B1 beryllium oxide
functional: DFT-LDA
polycrystalline Poisson's ratio ν (Hill average): 0.225
measured: BeO (P63mc): Poisson's ratio = 0.26 (ceramic, 99.5% BeO)

Cs2TlAlCl6 in Fm-3m, no. 225, using the Cs2TlRhCl6 cell parameters
functional: DFT (r2SCAN)
polycrystalline Poisson's ratio ν (Hill average): 0.330
longitudinal acoustic velocity (polycrystalline average): 3.210 km/s
transverse acoustic velocity vT in polycrystalline form: 1.617 km/s
Debye temperature (elastic): 173.0 K